Computed values

Pb3GeSe4 in R-3m by r2SCAN (remark: doubtful) -> CBM effective mass 0.15 m0
beta-acetonitrile (methyl cyanide), at p = 6 GPa by rVV10 -> CBM effective mass 0.90 m0
CdB2O4 (cadmium metaborate) in I4/m, -3.6% uniaxial deformation along [001] by PBEsol -> CBM effective mass 0.60 m0
TiO2 (titania) in P6_3/mmc by r2SCAN -> CBM effective mass 1.03 m0; vs observed: TiO2 (anatase, I41/amd): electron mass 1 m_e (smallest effective mass, slightly oxygen-deficient)
KNbO3 in P4mm, -1% biaxial strain in the (110) plane by GLLB-SC (remark: doubtful) -> CBM effective mass 0.55 m0
Ag3NbSeTe3 in Ima2, Cm-type order, 42% pairs of dissimilar atoms by PBEsol (remark: doubtful) -> CBM effective mass 1.00 m0
Rb2ZnSnTe4 in I-42m, -1.5% strain along [001], no Poisson relaxation by GLLB-SC -> CBM effective mass 0.35 m0
CuAuAl2Te4 in I-4, at p = 2 GPa by r2SCAN -> CBM effective mass 0.12 m0
NaGeP in P6_3mc by HLE16 -> CBM effective mass 0.34 m0
In4SiO8 in C2/m, at 12 GPa by mBJ -> CBM effective mass 0.33 m0
Pb3Cd2S3Te2 in R3m, +3% uniaxial deformation along [1-100] by PBEsol -> CBM effective mass 0.24 m0
C16H4F6P2Se2 in P-1 by optB88-vdW -> CBM effective mass 4.71 m0
C6H3Cl3 in C2/c, at p = 2 GPa by LDA -> CBM effective mass 2.85 m0
Ba3Mg2Cu2As4 in P-3m1 by optB88-vdW (remark: doubtful: the gap is so narrow that the bands may be inverted) -> CBM effective mass 0.63 m0
Sr2MgTe3 in P-3m1 by PBEsol -> CBM effective mass 0.35 m0
C4H7BrINTe2 in Cc, +1% uniaxial deformation along [001] by r2SCAN (remark: doubtful) -> CBM effective mass 2.68 m0
IrSbP in P21/c by LDA (remark: doubtful) -> CBM effective mass 0.50 m0
Sn2Hg2ZnSe5 in I-4m2 by PBEsol (remark: doubtful: the gap is so narrow that the bands may be inverted) -> CBM effective mass 0.36 m0
ICl3 in P-1, at 0.5 GPa by rev-vdW-DF2 -> CBM effective mass 0.53 m0
Mg2HgZnTe4 in R3m by HLE17 -> CBM effective mass 0.14 m0
S in P21/c, at 8 GPa by r2SCAN+D3(BJ) (remark: doubtful) -> CBM effective mass 1.01 m0
C12H12P2S2 in P-1, at p = 3 GPa by HSE06+D3 -> CBM effective mass 1.17 m0
Ca3GeO5 in P-43m, under biaxial strain of -1.5% in the (001) plane, other dimensions fixed by HSE06 -> CBM effective mass 0.42 m0
LiRhSi2O6 in R3 by r2SCAN -> CBM effective mass 2.47 m0